crystal; space group; functional; remark; formation energy per atom [eV/atom]; measured
GeSSe; P3m1; LDA; -; -0.23; -
monoclinic Hf₄MgPt; C2/m; SevenNet-l3i5 (machine-learned potential); -; -0.36; -
TiSi2C2Sn; P3m1; LDA; doubtful: it includes the strain energy of another functional's geometry; 0.12; -
rhombohedral C₂HfO₃Zr₄; R3̄m; PBEsol; -; -2.07; -
In6GaBN8; P-42m; LDA; doubtful: it includes the strain energy of another functional's geometry; -0.45; -
hexagonal molybdenum mononitride; P6̄2m; MACE-MPA-0 (machine-learned potential); -; -0.26; MoN (phase not stated): formation enthalpy = -17 kcal/mol
Ag2GaAlS4; I-4; MACE-MPA-0 (machine-learned potential); -; -0.65; -
cubic praseodymium chromite; Pm3̄m; PBEsol; -; -2.74; -
rhombohedral Co₂NiV; R3̄m; PBE; -; -0.20; -
orthorhombic Mg₂O₄Ru; Cmce; SevenNet-0 (machine-learned potential); -; -1.71; -
wurtzite indium arsenide; -; PBEsol; -; -0.20; InAs (F-43m): formation enthalpy = -58.6 kJ/mol (298 K)
orthorhombic AuBiO₆V₂; Pmm2; PBE; doubtful: it includes the strain energy of another functional's geometry; -1.56; -
tetragonal tungsten diphosphide; I4/mmm; r²SCAN+rVV10; doubtful: it includes the strain energy of another functional's geometry; 0.07; -
cubic gallium antimonide; Pa3̄; SevenNet-0 (machine-learned potential); -; -0.05; GaSb (F-43m): formation enthalpy = -43.9 kJ/mol (298 K)
hexagonal molybdenum diboride; P6₃/mmc; rVV10; doubtful: it includes the strain energy of another functional's geometry; -0.37; MoB2 (hexagonal, P6/mmm): formation enthalpy = -96.3 kJ/mol (298 K)
trigonal PbS₂Zn; P3m1; PET-MAD-S 1.6 (machine-learned potential); -; -0.69; -